DFT results

[PBEsol+D3(BJ)] Cd2SnSe3S (Cm): average electron effective mass = 0.16 m₀
[PBEsol] CrGaAl2 (I4/mmm): E_form = -0.13 eV atom⁻¹
[PET-OMat-S (machine-learned potential)] Y4Zn3Ga (R-3m), uniaxial strain ∥ [1-100]: +1.2%: energy difference ΔE with respect to the unstrained lattice = 0.926 meV atom⁻¹, uniaxial stress (tension positive) = 1.061 GPa
[HSEsol] C6H9NO4S (P2_1/c): calculated E_gap = 4.83 eV